Simulation summary

[band alignment (HSE06, as a correction to r2SCAN+rVV10)] CaPrCrO4 in Cmc21, (010) surface (remark: 4f levels left out): HSE06 carrier barrier min(ΔE_c, ΔE_v) from Si = -1.37 eV, energy barrier for hole transfer from silicon at the most stable face with the HSE06 hybrid functional = -1.37 eV, HSE06 electron injection barrier from silicon at the most stable face = 4.37 eV
[band alignment (HSE06, as a correction to r2SCAN+rVV10)] tetragonal BaWO4(001): HSE06 carrier barrier min(ΔE_c, ΔE_v) from Si = 2.58 eV, energy barrier for hole transfer from silicon at the most stable face with the HSE06 hybrid functional = 2.61 eV, HSE06 electron injection barrier from silicon at the most stable face = 2.58 eV
[band alignment (HSE06, as a correction to r2SCAN+rVV10)] NbBO4 in I41/amd, (101) surface (remark: about 0.7 eV less on a face of like energy): HSE06 carrier barrier min(ΔE_c, ΔE_v) from Si = 0.51 eV, HSE06 electron injection barrier from silicon at the most stable face = 0.51 eV